Simulation summary

| Crystal | Symmetry | System | Method | Work function [eV] |
|---|---|---|---|---|
| cubic Laves phase YCo2 | Fd-3m | (111) surface, ending in Y over 3 Co | r2SCAN meta-GGA | 2.35 |
| antiperovskite Yb3SnO(110) surface | No. 221 | outermost layer half a plane of YbSnO, subsurface 2 Yb | r2SCAN meta-GGA | 3.47 |
| Sr2Mg3Cu2 | C2/m | (20-1) surface, ending in 2 Sr over Mg | r2SCAN meta-GGA | 2.77 |
| Ti4IrAg | P4/mmm | (001) surface, ending in Ti over Ti and Ir | r2SCAN meta-GGA | 3.63 |
| O8 Sr1 V4(20-1) surface | No. 12 | outermost layer O, subsurface O and 2 V | r2SCAN meta-GGA | 5.23 |
| C3 S6 Ta6 Y1(101) surface | No. 12 | outermost layer 3 S, subsurface YTa6C3 | r2SCAN meta-GGA | 3.82 |
| Co1 Dy1 Ga5(100) surface | No. 123 | outermost layer 3 Ga, subsurface DyCoGa2 | r2SCAN meta-GGA | 4.65 |
| Ca2 Ga8 Y1(100) surface | No. 71 | outermost layer Ca2 Ga8 Y1, subsurface Ca2 Ga8 Y1 | r2SCAN meta-GGA | 4.07 |
| Pt2 Sc1 Sn2 V1(011) surface | No. 31 | outermost layer ScPt0.5 (out of ScPtSn), subsurface Sn | r2SCAN meta-GGA | 3.17 |
| Pu2C3-type diyttrium tricarbide(100) surface | - | outermost layer Y2C, subsurface Y2C | r2SCAN meta-GGA | 3.14 |
| Ba2Ir2Ga2B | C2/m | (001) surface, ending in Ba over Ga | r2SCAN meta-GGA | 2.10 |
| Ca2 Ge3 Pd1(10-10) surface | No. 191 | outermost layer half a plane of Ca, subsurface PdGe | r2SCAN meta-GGA | 2.52 |